| Formula | Symmetry | Case | Theory | Remark | Result | measured |
|---|---|---|---|---|---|---|
| Cu5NiPt4 | P4/mmm | biaxial ε_∥ = -1%, (001) plane | GGA-PBEsol | - | energy difference ΔE with respect to the unstrained lattice 1.266 meV per atom; average in-plane stress (tensile positive) -1.531 GPa | - |
| C2H18CdN2O12S2 | P-1 | +0.8% biaxial strain in the (001) plane | rVV10 | - | electron effective mass m* 0.81 m_e | - |
| CdSn3O4 | R-3m | - | r2SCAN meta-GGA | - | formation enthalpy -0.9 eV per atom | - |
| Sn3Ge2Si7 | Cm | +2.4% uniaxial strain along [001], other dimensions held | GGA-PBEsol | - | density of states N(E) averaged over approximately E_F ± 0.4 eV 0.142 states/eV per atom; energy difference ΔE with respect to the unstrained lattice 4.330 meV per atom; applied uniaxial stress (σ > 0 for tension) 2.491 GPa | - |
| RhV | P4/mmm | - | HSE06 hybrid DFT | - | density of states N(E) averaged over approximately E_F ± 0.2 eV 0.795 states/eV per atom; mean Fermi speed 5.831 10⁵ m/s; Hill shear modulus 96.84 GPa; Hill Young's modulus E_H 259.2 GPa; elastic stiffness coefficient c11 441.3 GPa; elastic stiffness coefficient c12 167.3 GPa | - |
| Y3AuIn5 | P-62m | - | HSE06 hybrid DFT | - | cell volume per atom 25 Å3/atom | - |
| HfNiLa2O6 | R-3 | - | r2SCAN meta-GGA | not the ground state | largest local magnetic moment (spin contribution) 1.684 μB | - |
| Pd2AgCu3 | I4/mmm | I4/mmm order with 67% unlike pairs | MACE-MPA-0 (machine-learned potential) | - | Hill shear modulus 28.95 GPa; Hill Young's modulus E_H 80.81 GPa; maximum phonon frequency at Γ (simulation cell) 209.5 cm⁻¹; relative energy E_rel (reference: P4/mmm ordering) -4.879 meV per atom; Poisson's ratio (Hill) 0.396; longitudinal wave velocity of the polycrystalline aggregate 4.099 km/s | - |
| TaNbPd4 | Cmmm | -2% biaxial strain in the (001) plane | r2SCAN meta-GGA | - | cell volume per atom 15 Å3/atom | - |
| ordered Zn0.2Hg0.8Se0.4Te0.6 | I-4m2 | (001) biaxial strain, ε_∥ = +1%, ε_⊥ = 0 | GGA-PBEsol | - | energy difference ΔE with respect to the unstrained lattice 1.795 meV per atom; average in-plane stress (tensile positive) 0.952 GPa | - |
| ordered CdS0.5Se0.5 | P3m1 | sheared by +3.38% between the [11-20] and [1-100] axes | PET-OMAD-S (machine-learned potential) | - | energy difference ΔE with respect to the unstrained lattice 1.398 meV per atom; stress in shear 0.502 GPa | - |
| UPd2Al3 | P6/mmm | - | optB88-vdW+SOC | not the ground state | density of states N(E) averaged over approximately E_F ± 0.2 eV 1.191 states/eV per atom; largest local magnetic moment (spin contribution) 1.649 μB; largest magnitude of the atomic orbital moment μ_L 2.346 μB | ordered moment = 0.85 μB (hexagonal, for U) |